Simulation summary

[r2SCAN] La₂RhPtZn₄ in Amm2: wavelength (dip in reflectance) = 630 nm, reflectance (dip in reflectance) = 49 %
[r2SCAN] InCrSe₂ in R3m: wavelength (dip in reflectance) = 670 nm, reflectance (dip in reflectance) = 39 %
[r2SCAN] Sc5Ni4Ru in P4/mmm: wavelength (dip in reflectance) = 540 nm, reflectance (dip in reflectance) = 35 %
[r2SCAN] CaMg₇Ni₅ in Imm2: wavelength (dip in reflectance) = 530 nm, reflectance (dip in reflectance) = 51 %
[r²SCAN+rVV10] CaSb in P-62m: wavelength (dip in reflectance) = 580 nm, reflectance (dip in reflectance) = 36 %
[r2SCAN] ScIr2B2 in I4/mmm: wavelength (dip in reflectance) = 520 nm, reflectance (dip in reflectance) = 43 %
[r2SCAN] Nb5Ga in Cmmm: wavelength (dip in reflectance) = 410 nm, reflectance (dip in reflectance) = 52 %
[r2SCAN] MgPdAs in P4/nmm: wavelength (dip in reflectance) = 580 nm, reflectance (dip in reflectance) = 17 %
[r2SCAN] Ta₄Al₅ in I4/mmm: wavelength (dip in reflectance) = 540 nm, reflectance (dip in reflectance) = 46 %
[r2SCAN] MgPt₄ZnGa₂ in R-3m: wavelength (dip in reflectance) = 460 nm, reflectance (dip in reflectance) = 36 %
[r2SCAN] ScNiBN in P4/nmm: wavelength (dip in reflectance) = 590 nm, reflectance (dip in reflectance) = 31 %
[r2SCAN] Ta₄Ru₅Al in P4/mmm: wavelength (dip in reflectance) = 650 nm, reflectance (dip in reflectance) = 49 %
[r2SCAN] La₄CoRu₃Si₄ in P-4m2: wavelength (dip in reflectance) = 440 nm, reflectance (dip in reflectance) = 41 %
[r2SCAN] SrMgAgIn₂ in Imm2: wavelength (dip in reflectance) = 420 nm, reflectance (dip in reflectance) = 51 %
[r2SCAN] V₄GaSiC₂ in P-6m2: wavelength (dip in reflectance) = 570 nm, reflectance (dip in reflectance) = 46 %
[r2SCAN] La2Ni3Ga in P63/mmc: wavelength (dip in reflectance) = 440 nm, reflectance (dip in reflectance) = 51 %
[r²SCAN+rVV10] NbS₂ in R-3m: wavelength (dip in reflectance) = 420 nm, reflectance (dip in reflectance) = 17 %
[r2SCAN] Hf₄AgZn in P4/mmm: wavelength (dip in reflectance) = 510 nm, reflectance (dip in reflectance) = 49 %
[r2SCAN] TiPd₄In₃ in P4/mmm: wavelength (dip in reflectance) = 410 nm, reflectance (dip in reflectance) = 47 %
[r2SCAN] BaCu₈P₄ in I4/m: wavelength (dip in reflectance) = 580 nm, reflectance (dip in reflectance) = 37 %
[r2SCAN] CoBe3 in I4/mmm: wavelength (dip in reflectance) = 470 nm, reflectance (dip in reflectance) = 45 %
[r2SCAN] Ca₂LaMg₉ in R-3m: wavelength (dip in reflectance) = 520 nm, reflectance (dip in reflectance) = 60 %
[r2SCAN] Zr₁₂AgZn₃ in P4/mmm: wavelength (dip in reflectance) = 390 nm, reflectance (dip in reflectance) = 46 %
[r2SCAN] LaRuSn₂ in P2₁/m: wavelength (dip in reflectance) = 480 nm, reflectance (dip in reflectance) = 42 %